{"compound": "TiGeO4", "space_group": "I-4m2", "system": "at 300 K", "method": "r²SCAN", "frequency below which heat is carried in 100 nm grains (50%) [cm-1]": 141, "frequency below which heat is carried in 100 nm grains (90%) [cm-1]": 338}
{"compound": "CuPdTeO6", "space_group": "C2/c", "system": "T/K = 300", "method": "r²SCAN", "frequency below which heat is carried in 100 nm grains (50%) [cm-1]": 88, "frequency below which heat is carried in 100 nm grains (90%) [cm-1]": 234}
{"compound": "AgRu(PO4)2", "space_group": "C2/m", "system": "T/K = 300", "method": "r²SCAN", "frequency below which heat is carried in 100 nm grains (50%) [cm-1]": 109, "frequency below which heat is carried in 100 nm grains (90%) [cm-1]": 276}
{"compound": "BaTa2O6", "space_group": "P-31m", "system": "T/K = 600", "method": "r²SCAN", "frequency below which heat is carried in 100 nm grains (50%) [cm-1]": 61, "frequency below which heat is carried in 100 nm grains (90%) [cm-1]": 248}
{"compound": "BaSr4Au2O8", "space_group": "I4/mmm", "system": "at 600 K", "method": "r²SCAN", "frequency below which heat is carried in 100 nm grains (50%) [cm-1]": 62, "frequency below which heat is carried in 100 nm grains (90%) [cm-1]": 287}
{"compound": "Pd2P2O7", "space_group": "C2/c", "system": "T/K = 600", "method": "r²SCAN", "frequency below which heat is carried in 100 nm grains (50%) [cm-1]": 57, "frequency below which heat is carried in 100 nm grains (90%) [cm-1]": 203}
{"compound": "BaAs2O6", "space_group": "P6_3/mcm", "system": "T/K = 600", "method": "r²SCAN", "frequency below which heat is carried in 100 nm grains (50%) [cm-1]": 108, "frequency below which heat is carried in 100 nm grains (90%) [cm-1]": 367}
{"compound": "BaNd2CuO5", "space_group": "P4/mbm", "system": "at 600 K", "method": "r²SCAN", "frequency below which heat is carried in 100 nm grains (50%) [cm-1]": 76, "frequency below which heat is carried in 100 nm grains (90%) [cm-1]": 372}
{"compound": "CuCoSnS4", "space_group": "Imma", "system": "T/K = 300", "method": "r²SCAN", "frequency below which heat is carried in 100 nm grains (50%) [cm-1]": 61, "frequency below which heat is carried in 100 nm grains (90%) [cm-1]": 215}
{"compound": "SrLa3Mn3CrO12", "space_group": "R3", "system": "T/K = 300", "method": "r²SCAN+U", "frequency below which heat is carried in 100 nm grains (50%) [cm-1]": 91, "frequency below which heat is carried in 100 nm grains (90%) [cm-1]": 385}
{"compound": "Mg3WO6", "space_group": "R-3", "system": "at 300 K", "method": "r²SCAN", "frequency below which heat is carried in 100 nm grains (50%) [cm-1]": 74, "frequency below which heat is carried in 100 nm grains (90%) [cm-1]": 311}
{"compound": "Cs2NaAsO4", "space_group": "P2_1/m", "system": "T/K = 300", "method": "r²SCAN", "frequency below which heat is carried in 100 nm grains (50%) [cm-1]": 34, "frequency below which heat is carried in 100 nm grains (90%) [cm-1]": 114}
{"compound": "YBiO4", "space_group": "C2/c", "system": "at 600 K", "method": "r²SCAN", "frequency below which heat is carried in 100 nm grains (50%) [cm-1]": 73, "frequency below which heat is carried in 100 nm grains (90%) [cm-1]": 365}
{"compound": "calcium ferrite-type MgAl2O4", "space_group": "Pnma", "system": "at 300 K", "method": "r²SCAN", "frequency below which heat is carried in 100 nm grains (50%) [cm-1]": 195, "frequency below which heat is carried in 100 nm grains (90%) [cm-1]": 417}
{"compound": "Ca2MgMoO6", "space_group": "P2_1/c", "system": "T/K = 600", "method": "r²SCAN", "frequency below which heat is carried in 100 nm grains (50%) [cm-1]": 87, "frequency below which heat is carried in 100 nm grains (90%) [cm-1]": 314}
{"compound": "HfSeS", "space_group": "P21/m", "system": "at 300 K", "method": "r²SCAN+rVV10", "frequency below which heat is carried in 100 nm grains (50%) [cm-1]": 67, "frequency below which heat is carried in 100 nm grains (90%) [cm-1]": 120}
{"compound": "Na5Tm4Si4O16F", "space_group": "I-4", "system": "T/K = 300", "method": "r²SCAN", "frequency below which heat is carried in 100 nm grains (50%) [cm-1]": 56, "frequency below which heat is carried in 100 nm grains (90%) [cm-1]": 226}
{"compound": "ZnGaAsS", "space_group": "R3m", "system": "at 600 K", "method": "r²SCAN", "frequency below which heat is carried in 100 nm grains (50%) [cm-1]": 68, "frequency below which heat is carried in 100 nm grains (90%) [cm-1]": 121}
{"compound": "NaNdO2", "space_group": "I4_1/amd", "system": "T/K = 300", "method": "r²SCAN", "frequency below which heat is carried in 100 nm grains (50%) [cm-1]": 88, "frequency below which heat is carried in 100 nm grains (90%) [cm-1]": 287}
{"compound": "RhAsS", "space_group": "Pca2_1", "system": "T/K = 300", "method": "r²SCAN", "frequency below which heat is carried in 100 nm grains (50%) [cm-1]": 107, "frequency below which heat is carried in 100 nm grains (90%) [cm-1]": 190}
{"compound": "K2SrZn2O4", "space_group": "C2/m", "system": "T/K = 300", "method": "r²SCAN", "frequency below which heat is carried in 100 nm grains (50%) [cm-1]": 63, "frequency below which heat is carried in 100 nm grains (90%) [cm-1]": 205}
{"compound": "KNaV2O6", "space_group": "C2/c", "system": "T/K = 300", "method": "r²SCAN", "frequency below which heat is carried in 100 nm grains (50%) [cm-1]": 77, "frequency below which heat is carried in 100 nm grains (90%) [cm-1]": 766}
{"compound": "ZnInCrS4", "space_group": "Imma", "system": "T/K = 300", "method": "r²SCAN", "frequency below which heat is carried in 100 nm grains (50%) [cm-1]": 60, "frequency below which heat is carried in 100 nm grains (90%) [cm-1]": 197}
{"compound": "NbV3O8", "space_group": "Cm", "system": "T/K = 300", "method": "r²SCAN+U", "frequency below which heat is carried in 100 nm grains (50%) [cm-1]": 88, "frequency below which heat is carried in 100 nm grains (90%) [cm-1]": 295}
{"compound": "Ca2GeB2O7", "space_group": "P-421m", "system": "at 600 K", "method": "r²SCAN", "frequency below which heat is carried in 100 nm grains (50%) [cm-1]": 94, "frequency below which heat is carried in 100 nm grains (90%) [cm-1]": 260}
{"compound": "HoP5", "space_group": "P2_1/m", "system": "T/K = 300", "method": "r²SCAN", "frequency below which heat is carried in 100 nm grains (50%) [cm-1]": 72, "frequency below which heat is carried in 100 nm grains (90%) [cm-1]": 175}
{"compound": "GaS2", "space_group": "P-1", "system": "T/K = 600", "method": "r²SCAN+rVV10", "frequency below which heat is carried in 100 nm grains (50%) [cm-1]": 60, "frequency below which heat is carried in 100 nm grains (90%) [cm-1]": 142}
{"compound": "In(TeO3)Cl", "space_group": "P2_1/c", "system": "T/K = 300", "method": "r²SCAN+rVV10", "frequency below which heat is carried in 100 nm grains (50%) [cm-1]": 48, "frequency below which heat is carried in 100 nm grains (90%) [cm-1]": 178}
{"compound": "As2Se3", "space_group": "P-1", "system": "T/K = 300", "method": "r²SCAN+rVV10", "frequency below which heat is carried in 100 nm grains (50%) [cm-1]": 29, "frequency below which heat is carried in 100 nm grains (90%) [cm-1]": 103}
{"compound": "rhombohedral LaOF", "space_group": "R-3m", "system": "at 300 K", "method": "r²SCAN", "frequency below which heat is carried in 100 nm grains (50%) [cm-1]": 95, "frequency below which heat is carried in 100 nm grains (90%) [cm-1]": 225}
{"compound": "TiMnIrSi", "space_group": "F-43m", "system": "T/K = 600", "method": "r²SCAN", "frequency below which heat is carried in 100 nm grains (50%) [cm-1]": 109, "frequency below which heat is carried in 100 nm grains (90%) [cm-1]": 303}
{"compound": "Ga2TeS4", "space_group": "I4/m", "system": "T/K = 300", "method": "r²SCAN+rVV10", "frequency below which heat is carried in 100 nm grains (50%) [cm-1]": 61, "frequency below which heat is carried in 100 nm grains (90%) [cm-1]": 151}